crystal, symmetry, functional, average energy of a set of vacancies [eV]
tetragonal Ti₅Fe₃, No. 123, r2SCAN, 1.06
Mn2RuGe, F-43m, r2SCAN, -0.26